[r2SCAN+rVV10] Mn₄BrClI₁₀ (Imm2, #44) (remark: doubtful: the cell and its end members may not have kept one structure): mixing enthalpy with respect to Amm2 Mn₂ClI₅ and Amm2 Mn₂BrI₅ = -0.176 meV per atom